Calculated properties

Formula, Space group, Method, Result
Cl6H8N2Pt, "Fm-3m, no. 225", r2SCAN+rVV10, conduction-band density-of-states effective mass 1.3 mₑ; conduction-band effective DOS at 300 K 3.8e+19 per cm³; energy distance from the lowest conduction band to the next 0.94 eV; hole eff. mass 2.7 mₑ; density of states effective mass of holes 12 mₑ; valence band effective density of states N_v at 300 K 1.1e+21 per cm³
C16H14Cl2Cu2N2O2, "P21/c, no. 14", r2SCAN+rVV10, conduction-band density-of-states effective mass 20 mₑ; conduction-band effective DOS at 300 K 2.3e+21 per cm³; energy distance from the lowest conduction band to the next 0.00 eV; hole eff. mass 8.5 mₑ; in-plane hole effective mass 5.7 mₑ; density of states effective mass of holes 16 mₑ
F6HgNa2Pd, "P1, no. 1", DFT-r2SCAN, conduction-band density-of-states effective mass 1.5 mₑ; conduction-band effective DOS at 300 K 4.7e+19 per cm³; energy distance from the lowest conduction band to the next 0.53 eV; hole eff. mass 13 mₑ; density of states effective mass of holes 15 mₑ; valence band effective density of states N_v at 300 K 1.5e+21 per cm³
Ga2Na2Te3, "C2/m, no. 12", r2SCAN+rVV10, conduction-band density-of-states effective mass 1.5 mₑ; conduction-band effective DOS at 300 K 4.4e+19 per cm³; energy distance from the lowest conduction band to the next 0.06 eV; hole eff. mass 0.84 mₑ; density of states effective mass of holes 2.0 mₑ; valence band effective density of states N_v at 300 K 6.9e+19 per cm³
Co2Fe3V(PO4)6, P1, r2SCAN+U, conduction-band density-of-states effective mass 22 mₑ; conduction-band effective DOS at 300 K 2.6e+21 per cm³; energy offset of the next same-spin conduction band 0.13 eV; energy separation to the opposite-spin conduction band minimum 0.00 eV; hole eff. mass 10 mₑ; density of states effective mass of holes 5.2 mₑ
Ba5F5GaLiN3, "Pnma, no. 62", DFT-r2SCAN, conduction-band density-of-states effective mass 3.8 mₑ; conduction-band effective DOS at 300 K 1.9e+20 per cm³; energy distance from the lowest conduction band to the next 0.00 eV; hole eff. mass 1.9 mₑ; density of states effective mass of holes 2.9 mₑ; valence band effective density of states N_v at 300 K 1.2e+20 per cm³
F6FrPu, "R-3, no. 148", DFT-r2SCAN, conduction-band density-of-states effective mass 34 mₑ; conduction-band effective DOS at 300 K 5e+21 per cm³; energy offset of the next same-spin conduction band 0.71 eV; energy separation to the opposite-spin conduction band minimum 0.33 eV; density of states effective mass of holes 40 mₑ; valence band effective density of states N_v at 300 K 6.4e+21 per cm³
CsNbS4Tl2, "I-42m, no. 121", r2SCAN+rVV10, conduction-band density-of-states effective mass 3.3 mₑ; conduction-band effective DOS at 300 K 1.5e+20 per cm³; energy distance from the lowest conduction band to the next 0.00 eV; hole eff. mass 0.79 mₑ; density of states effective mass of holes 1.6 mₑ; valence band effective density of states N_v at 300 K 5.1e+19 per cm³